Computed values

[r2SCAN+rVV10] GdCuBr [P3̄m1]: magnetization M = 0.00 Bohr magnetons per atom
[DFT (r2SCAN)] strontium orthogermanate [P2₁/c]: magnetization M = 0.00 Bohr magnetons per atom